Ca₂CuP (Amm2) by DFT-r2SCAN -> interband contribution to ε2 at 3 eV 8.3, interband contribution to ε2 at 5 eV 6.2
Ca₂RhPdZn (Imm2) by DFT-r2SCAN -> interband contribution to ε2 at 0.5 eV 42, interband contribution to ε2 at 0.75 eV 29, interband contribution to ε2 at 1 eV 17, interband contribution to ε2 at 1.25 eV 15, interband contribution to ε2 at 1.5 eV 14, interband contribution to ε2 at 2 eV 12